Calculated properties

compound & space group & case & method & remark & result \\
\hline
B1 indium mononitride(001) surface & - & 11.6-Å-thick slab & LDA (VWN) & - & density of states within about 0.2 eV of the Fermi level 0.178 states/eV per atom \\
titanium(III) oxybromide & Pmmn & - & r²SCAN+rVV10 & - & density of states within about 0.2 eV of the Fermi level 0.537 states/eV per atom \\
Ba$_3$Al$_2$Si$_2$(010) surface & Immm & 5.1-Å-thick slab & PBE & - & density of states within about 0.2 eV of the Fermi level 1.009 states/eV per atom \\
AgAl & R$\bar{3}$m & - & PBEsol & - & density of states within about 0.2 eV of the Fermi level 0.295 states/eV per atom \\
TiPt$_3$ & - & (111) slab, ~9 Å thick & WC & - & density of states within about 0.2 eV of the Fermi level 0.492 states/eV per atom \\
Zr$_2$TiNbN$_4$ & C2/m & - & PBEsol & - & density of states within about 0.2 eV of the Fermi level 0.382 states/eV per atom \\
metallic silver & - & (10$\bar{1}$0) slab, ~7 Å thick, outermost Ag replaced by Au & PBEsol & doubtful & density of states within about 0.2 eV of the Fermi level 0.264 states/eV per atom \\
Ru2PSb & Pmn21 & (100) surface, 6.3 Å film & PBEsol & - & density of states within about 0.2 eV of the Fermi level 0.589 states/eV per atom \\
molybdenum(110) surface & - & 8.9-Å-thick slab & r²SCAN+SOC & - & density of states within about 0.2 eV of the Fermi level 0.867 states/eV per atom \\
WGeSi & C2/m & - & PBE & - & density of states within about 0.2 eV of the Fermi level 0.185 states/eV per atom \\
TiSnSe4 & P2/m & sheet, 2 layers & LDA & - & density of states within about 0.2 eV of the Fermi level 0.235 states/eV per atom \\
Co2PBr & P-6m2 & (11-20) surface, 4.8 Å film & PBEsol & - & density of states within about 0.2 eV of the Fermi level 0.688 states/eV per atom; spin polarisation near the Fermi level -50.29 %; largest spin moment on one atom 1.141 μB \\